## CaCuScSeS2 in Cmcm
DFT-r2SCAN results
mean Ca Bader volume: 13.8 Å3
mean Cu Bader volume: 12.8 Å3
mean Sc Bader volume: 10.4 Å3
mean Se Bader volume: 28.5 Å3
mean S Bader volume: 27.8 Å3

## Fr2SbF8 in C2/m
r²SCAN shifted to the HSE06 gap results
refractive index in the long-wavelength limit: 1.43
high-frequency relative permittivity: 2.04
index of refraction n for 589 nm light: 1.44
birefringence in the long-wavelength limit: 0.120
birefringence Δn at 589 nm: 0.144
V_d: 37

## Nd2(C2O4)(HPO3)2·4H2O in P-1
DFT-HSE06 results
remark: 4f levels left out
calculated direct gap E_g^dir: 5.62 eV

## MgIr3B4 in Cmcm
DFT-r2SCAN results
average Bader charge of Mg: 1.69 e
average Bader charge of Ir: -0.66 e
average Bader charge of B: 0.08 e